compound & space group & case & theory & result \\
\hline
Ni & Fm3̄m, no. 225 & kink in the close-packed type-B ledge, whose riser is a triangular microfacet, on the (111) surface, non-reconstructed (13 15 7) vicinal model, 8.6 Å between kinks, 7.1 Å terraces & PBEsol & lowering of the kink energy by relaxation 16 meV; number of missing neighbours per kink (within 2.94 Å, beyond the straight step's) 1 \\
Ir & Fm3̄m, no. 225 & kink in a step parallel to the [011] direction on the (100) facet, non-reconstructed (29 5̄ 3) vicinal model, 10.8 Å between kinks, 9.8 Å terraces & PBEsol & lowering of the kink energy by relaxation 80 meV; number of missing neighbours per kink (within 3.25 Å, beyond the straight step's) 1 \\